{"compound": "amorphous SiO2 with 4.1 OH/nm²", "system": "isopropoxodimethylaluminium adsorbed on a full inhibitor layer of (dimethylamino)trimethylsilane (bound by SiMe3(NMe2) + H* → SiC3H9* + C2H7N; 2.8 per nm²), 1.45 nm² periodic slab model", "method": "transition-state theory on HSE06-D3(BJ)//r2SCAN+rVV10", "remark": "not checked against measurements; one patch of a glass that a learned potential made; the slab has a lower form; with estimated vibrations", "kB T² d ln k_des/dT for molecular desorption at 250 °C [eV]": 0.59, "150 °C rate constant for desorption as the intact molecule, as log10(k/s⁻¹)": 10.5, "250 °C rate constant for desorption as the intact molecule, as log10(k/s⁻¹)": 11.9, "350 °C rate constant for desorption as the intact molecule, as log10(k/s⁻¹)": 12.8}
{"compound": "a-Si3N4 surface bearing 4.3 NH2 groups and 4.3 NH groups per nm²", "system": "(1-ethyl-1,4-cyclohexadiene)(ethylbenzene)ruthenium adsorbed on a full inhibitor layer of acetic acid (bound by AcOH + NH2* → C2H3O2* + NH3; 4.3 per nm²), less one molecule per cell,, 1.16 nm² periodic slab model", "method": "transition-state theory on optB88-vdW//r2SCAN+rVV10", "remark": "not checked against measurements; crowded by its periodic images; one patch of a glass that a learned potential made; the slab has a lower form; with estimated vibrations", "kB T² d ln k_des/dT for molecular desorption at 250 °C [eV]": 1.18, "150 °C rate constant for desorption as the intact molecule, as log10(k/s⁻¹)": 5.0, "250 °C rate constant for desorption as the intact molecule, as log10(k/s⁻¹)": 7.7, "350 °C rate constant for desorption as the intact molecule, as log10(k/s⁻¹)": 9.5}